DFT results

hybrid DFT (HSE06) run on cubic MgZn3Se4 in P-43m, no. 215, tin dopant on a magnesium site (Sn_Mg), alloy with ordered site occupancies finished: d_min(Sn–Se), q = +2 = 2.55 Å, off-center displacement of Sn (charge state +2) = 0.01 Å, d_min(Sn–Se), q = +1 = 2.68 Å, off-center displacement of Sn (charge state +1) = 0.00 Å, d_min(Sn–Se), q = 0 = 2.81 Å, off-center displacement of Sn (charge state 0) = 0.04 Å